{"formula": "O-vacancy defect in amorphous In2O3", "case": "O site adjacent to 3 × In, average of 8 such sites", "xc": "DFT-HSE06", "remark": "a learned potential made the glass; probably too shallow; leaves out levels buried in the valence band; some of its traps are shallow in r2SCAN, and may ionise in a larger cell", "filled Kohn-Sham defect level relative to the conduction band minimum (charge 0) [eV]": -0.74}
{"formula": "an antiparallel bilayer of BN in Ab Ba stacking", "case": "sites lettered from the bottom, anions in capitals", "xc": "DFT (LDA)", "remark": "not checked against measurements", "interlayer spacing between the facing atomic planes [Å]": 3.247, "interlayer shear mode of rigid layers [cm-1]": 34.4, "interlayer breathing mode of rigid layers [cm-1]": 80.6}
{"formula": "(2×1) Si(100) with one hydrogen atom chemisorbed on each atom of the surface dimers", "case": "etch step (*Si)2(*SiH)CF + HF(g) → (*Si)2CHF + *SiHF (HF breaking the C-Si dimer bond; C in place of the reacting Si atom), simulation cell of 1.18 nm²", "xc": "transition-state theory on RPBE//r²SCAN+rVV10", "remark": "r2SCAN+rVV10 missed its lab check on barriers", "log10 of the rate of crossing the barrier in s⁻¹ (from the gas at 1 Torr, per free site, 25 °C)": -23.3, "log10 of the rate of crossing the barrier in s⁻¹ (from the gas at 1 Torr, per free site, 250 °C)": -11.8, "log10 of the rate of crossing the barrier in s⁻¹ (from the gas at 1 Torr, per free site, 600 °C)": -5.6}
{"formula": "N2H4/Ir(111) (methylcyclopentadienyl precoverage 1.9 nm⁻²)", "case": "in-plane cell area 1.61 nm²", "xc": "rev-vdW-DF2", "shortest bond from adsorbate N to surface Ir [Å]": 2.14, "N-H bond length within the adsorbate [Å]": 1.03, "N-N bond length within the adsorbate [Å]": 1.46}
{"formula": "gas-phase abstraction Cu(iPr-amd) + OH → Cu(CH3CH(CH2)NC(CH3)NCH(CH3)CH3) + H2O", "case": "iPr-amd: N,N'-diisopropylacetamidinate", "xc": "ωB97X-D3(BJ)", "reaction entropy at 298 K and 1 bar [J/(mol K)]": -5.6, "zero-point contribution to the reaction enthalpy [kJ/mol]": 0.3}
{"formula": "amorphous gallium-zinc oxide (1:5 Ga:Zn)", "case": "Zn atom (neighbours O at 1.90, 1.98 and 2.00 Å; nearest metal Ga at 2.68 Å; 1.94 Å from the defect) at an O vacancy (charge +1; the missing O was bonded to 1 Ga and 3 Zn; nearest metals Ga at 1.5 Å, Zn at 1.9 Å, Zn at 2.2 Å, Zn at 2.3 Å and Zn at 3.4 Å)", "xc": "HSE06 on r²SCAN geometries", "remark": "not checked against measurements; a learned potential made the glass; the isotropic part lacks core polarization; this form is never the stable one in HSE06", "isotropic ⁶⁷Zn hyperfine coupling [MHz]": 151, "principal ⁶⁷Zn hyperfine value (smallest in size) [MHz]": 139, "principal ⁶⁷Zn hyperfine value (middle in size) [MHz]": 142, "principal ⁶⁷Zn hyperfine value (largest in size) [MHz]": 172}
{"formula": "wurtzite AlN", "case": "carbon-for-nitrogen substitution, total spin moment of 2 μB in the +1 charge state and 1 μB in the 0 charge state", "xc": "DFT-r2SCAN", "remark": "this method missed its lab check", "transition level above valence band (+1/0) [eV]": 0.24, "transition level below conduction band (+1/0) [eV]": 4.66}
{"formula": "H adatom on Ru(0001) precovered with 7.5 CO per nm²", "case": "in-plane cell area 1.59 nm²", "xc": "rev-vdW-DF2", "remark": "this method missed its lab check on clean surfaces; the clean surface's cell may differ in width", "change in adsorption energy from the clean surface (positive if weaker) [eV]": 0.11}
{"formula": "Mo", "sg": "#229", "case": "interstitial-interstitial H–N complex, 108-site cell, d(H–N) = 3.89 Å, 1 host neighbor in common, CN(H–Mo) = 4, CN(N–Mo) = 6", "xc": "PBEsol on rescaled r²SCAN geometries", "remark": "not checked against measurements; the interaction reaches far, so further shells and periodic images may matter", "binding energy (positive if they attract) [eV]": 0.099}
{"formula": "H atom elimination from SiH2FI upon gas-phase electron capture to leave the SiHFI⁻ anion", "xc": "ωB97M-V//ωB97X-D3(BJ)", "remark": "not checked against measurements", "thermochemical threshold energy at 0 K [eV]": 1.41}
{"formula": "CH3N(C)CH2C(CH)O adsorbed on the Ni(111) surface", "xc": "r²SCAN+rVV10//rev-vdW-DF2", "remark": "the same calculation in rev-vdW-DF2 missed its lab check", "formation energy (against CH4(g), NH3(g), H2O(g) and H2(g)) [eV]": 6.19}
{"formula": "polar orthorhombic (Pca21) Hf0.5Zr0.5O2 with Lu on 3.12% of the cation sites and Ta on 3.12% of the cation sites", "case": "stress-free, one quasi-random Hf15Zr15LuTaO64 cell, uniform polarization reversal with the polar and spacer layers swapping roles", "xc": "DFT-r2SCAN", "remark": "not checked against measurements", "energy of the reversed state relative to the start, with the dopants left in place [meV per formula unit]": -0.1, "spontaneous polarization (half the charge switched along c) [μC/cm²]": 51.7}
{"formula": "amorphous InGaZnO4 surface at a coverage of 6.9 OH per nm²", "case": "N atom (bonded to 2 H and N, and to Ga of the surface; donating 2 H bonds to O) of intact adsorbed N2H4, surface coverage 0.86 nm⁻²", "xc": "HSE06 ΔSCF on r²SCAN+rVV10 geometries", "remark": "its lab check passed, but had no case like this; one small patch, and a learned potential made the glass; the surface is metastable, as it has a lower form", "core-level N 1s binding energy (from the vacuum level of the adsorbate-free surface, calibrated to one measured line) [eV]": 405.22}
{"formula": "zinc-blende InP", "sg": "F-43m", "case": "Ag on In's site, charge -2, no free-carrier scattering", "xc": "HSE06 (partly with r²SCAN force constants) + T-matrix and Boltzmann transport", "remark": "the same calculation in r2SCAN missed its lab check on dopants that give free carriers; the defect's scattering is probably a little low; the change in the bonds probably reaches beyond the atoms calculated", "lattice thermal conductivity at 300 K (1e17 defects/cm³) [W/(m K)]": 71.5, "lattice thermal conductivity at 300 K (1e18 defects/cm³) [W/(m K)]": 69.8, "lattice thermal conductivity at 300 K (1e19 defects/cm³) [W/(m K)]": 58.6, "lattice thermal conductivity at 300 K (1e20 defects/cm³) [W/(m K)]": 33.8, "lattice thermal conductivity at 300 K (1e21 defects/cm³) [W/(m K)]": 15.7}
{"formula": "gas-phase dissociative ionization e⁻ + GeEtCl3 → GeEtCl2 + Cl⁺ + 2 e⁻", "xc": "r²SCAN-D4//ωB97X-D3(BJ)", "remark": "not checked against measurements", "thermochemical threshold energy at 0 K [eV]": 16.96}
{"formula": "Σ77 (8-23)[11-2] symmetric tilt grain boundary in fcc Rh", "xc": "DFT-r2SCAN", "remark": "a lower structure may exist; may depend on the cell's size", "radius of the largest interstitial hole, to the nearest nucleus [Å]": 2.27}
{"formula": "the gas-phase dissociative ionization e⁻ + AsMe3 → AsMe2 + CH3⁺ + 2 e⁻", "xc": "ωB97M-V//ωB97X-D3(BJ)", "remark": "not checked against measurements", "thermochemical threshold energy at 0 K [eV]": 12.47}
{"formula": "O interstitial in amorphous Ga-Zn-O (Ga:Zn = 1:1)", "case": "site with a peroxide configuration at q = 0, one O bonded to two Zn (1.96, 1.98 Å), the other to Ga (1.91 Å) and Zn (2.17 Å)", "xc": "DFT-r2SCAN", "remark": "a learned potential made the glass; not checked against measurements, and a related check on crystals missed; one site in one model", "transition level above valence band (0/-2) [eV]": 0.83}
{"formula": "amorphous In-Ga-Zn oxide (In:Ga:Zn = 3:1:1)", "case": "O atom (neighbours Ga at 1.87 Å (which has 4 O), In at 2.20 Å (5 O), In at 2.26 Å (3 O), In at 2.43 Å (6 O); 3.08 Å from the defect) at an O vacancy (charge 0; the missing O was bonded to 2 In and 1 Zn; nearest metals In at 1.3 Å, In at 2.2 Å, Zn at 2.8 Å, Ga at 3.2 Å and In at 3.5 Å)", "xc": "HSE06 ΔSCF on r²SCAN geometries", "remark": "not checked against measurements; a learned potential made the glass; includes a lasting rearrangement of the glass", "core-level O 1s binding-energy shift (relative to its element's mean in the defect-free film) [eV]": 0.58}
{"formula": "a-SiCN:H with 21 at.% H (modeled as Si46N32C26H28)", "case": "one Xe atom, at the limiting constriction of one cell, ringed by 11 Si, 5 C and 6 N atoms, centre 1.83 Å from the nearest atom of the unperturbed matrix, nearest contact Xe–H at 2.49 Å", "xc": "r²SCAN+rVV10", "remark": "not checked against measurements; the glass is a bond-switching model", "barrier to permeation (highest point of the easiest path through the glass, relative to the free gas) [eV]": 1.62, "zero-point correction to the barrier to permeation [eV]": 0.01}
{"formula": "gaseous IrO2F", "case": "name: fluorodioxoiridium", "xc": "ωB97M-V without VV10//ωB97X-D3(BJ)", "remark": "not checked against measurements", "mean static electronic polarizability [Å³]": 6.15}
{"formula": "monoclinic HfO2", "sg": "P21/c", "case": "C on O's site next to N on O's site, charge 0, spin 1/2, on the O site with 4 Hf at a mean 2.20 Å and the O site with 3 Hf at a mean 2.08 Å, about C1 symmetry, nucleus: Hf with 6 O at 2.02 to 2.36 Å and 1 C at 2.31 Å, 2.31 Å from the atom with the most spin", "xc": "r²SCAN on HSE06 geometries", "remark": "this charge is never the stable one", "net spin on the atom (in its Voronoi cell) [electrons]": 0.033}
{"formula": "OH-terminated α-cristobalite SiO2(101) with 4.9 single Si-OH groups per nm²", "case": "gain peak (mostly the O-H stretch of OH bonded to Hf; the lower in wavenumber of 2 such) in the infrared difference spectrum (after less before, reacting groups only, field normal to the surface, 20 cm-1 line width) of the step Hf-O-H* + SiCl4 → Hf-O-SiCl3* + HCl (earlier: HfCl4 binds at O-H and loses Cl as HCl, then H2O replaces the grafted group's Cl with OH, releasing HCl (three times)), in-plane cell area of 1.6 nm²", "xc": "r²SCAN+rVV10", "remark": "not checked against measurements; the product may have lower forms", "infrared intensity gained (per cell, as that of one line of the same height) [km/mol]": 4.7}
{"formula": "hexagonal SiC (4H, P6₃mc) with 3.0×10²¹ P atoms/cm³ occupying 6.25% of the Si positions", "case": "dopants: neutral and periodic, site: quasi-cubic, neighbors: 4 C, lattice: undoped r2SCAN, site symmetry: 3m, SOC: off", "xc": "TASK on r²SCAN geometries", "remark": "not checked against measurements; another form is close in energy, and other methods may prefer it", "Fermi level above the conduction band edge (undoped host with as many electrons in rigid bands) [eV]": 0.608, "density of states at the Fermi level (undoped host with as many electrons in rigid bands) [per eV per cm³]": 1.1e+22}
{"formula": "Ge_Zn with added H near the a-Al2O3/a-InGaZn4O7 interface", "case": "within non-crystalline InGaZn4O7, 2.3 Å from interface no. 1", "xc": "TASK", "remark": "one site in one model; the glass itself may hold the carrier; includes a wider rearrangement of the stack; its depth differs with its charge; the same calculation in HSE06 missed its lab check", "transition level above valence band of amorphous InGaZn4O7 (+3/+1) [eV]": 1.47}
{"formula": "gaseous MoOCl(NMe2)⁻", "case": "doublet, anion of: chloro(dimethylamido)oxomolybdenum", "xc": "PBE0-D3(BJ)//ωB97X-D3(BJ)", "electronic energy of the quartet relative to the doublet [eV]": 0.07}
{"formula": "hydroxylated wurtzite ZnO(0001), with 5.6 bridging OH per nm²", "case": "reaction SiMe3(NMe2) → SiMe3* + NMe2* (SiMe3(NMe2) = (dimethylamino)trimethylsilane), 1.08 nm² cell", "xc": "rev-vdW-DF2//r²SCAN+rVV10", "remark": "r2SCAN+rVV10 missed its lab check on barriers; the polar slab has an unscreened field; the saddle may be that of another motion", "transition-state energy (relative to the separated reactants) [eV]": -0.11}
{"formula": "polar orthorhombic Hf0.5Zr0.5O2 (space group Pca2_1) with 12.5% of the cations replaced by Gd and 12.5% by Ta", "case": "zero pressure, one Hf12Zr12Gd4Ta4O64 SQS", "xc": "DFT-PBEsol", "remark": "not checked against measurements", "lattice constant a [Å]": 5.262, "lattice constant b [Å]": 5.065, "lattice constant c [Å]": 5.087}
{"formula": "8-formula-unit anatase TiO2 supercell with 2 Si substituted for Ti", "case": "model: one quasi-random cell, geometry: stress-free, space group: C2/m, axes: ideal anatase with a ≤ b, single domain, 0 K, fixed strain", "xc": "r²SCAN+rVV10 with PBEsol's Born charges and ε∞", "remark": "this method missed its lab check", "lowest principal static permittivity": 21.7, "middle principal static permittivity": 32.5, "highest principal static permittivity": 33.6}
{"formula": "lithium- and hafnium-codoped wurtzite GaN, with 8.33% and 16.7% of cation sites occupied, respectively", "case": "zero pressure, one Ga36Hf8Li4N48 SQS", "xc": "r²SCAN+rVV10", "density [g/cm³]": 6.745, "effective polar phonon frequency (perpendicular to c) [cm-1]": 526, "effective polar phonon frequency (along c) [cm-1]": 479}
{"formula": "the gas-phase reaction Ta((CH3)3CN)(N(CH3)2)3 → Ta(CH3C(CH3)N)(N(CH3)2)3 + CH3", "xc": "a collision-limit estimate on ωB97M(2)//PBE0-D3(BJ) with Lindemann falloff", "remark": "not checked against measurements", "log10 of an upper bound on the rate constant in s⁻¹ (300 °C, in 100 Pa of N2)": -9.3}
{"formula": "gas-phase reaction WCl5 + H2O → WCl4(OH) + HCl", "xc": "transition-state theory on ωB97M-V//PBE0-D3(BJ)", "remark": "not checked against measurements; spin-orbit coupling is treated only roughly; the barrier from the reactants' complex may be much higher", "log10 of the rate per molecule in s⁻¹ under 100 Pa of the co-reactant (200 °C)": 1.3, "log10 of the rate per molecule in s⁻¹ under 100 Pa of the co-reactant (300 °C)": 1.6, "log10 of the rate per molecule in s⁻¹ under 100 Pa of the co-reactant (400 °C)": 1.8}